We ran DFT (PBEsol) on single-layer SnTe with the SnS-type structure (+2% uniaxial zigzag strain, no in-plane Poisson relaxation, optimization started from the polar phase) (remark: not checked against measurements; it has no polar well) and found that its lattice constant along the armchair axis is 4.473 Å, its lattice constant along the zigzag axis is 4.563 Å, its thickness between its outer atomic planes is 3.12 Å, its polar displacement of the metals along the armchair axis is 0.000 Å, its 2D stress along the armchair axis (positive if tensile) is 0.50 N/m and its 2D stress along the zigzag axis (positive if tensile) is 0.92 N/m.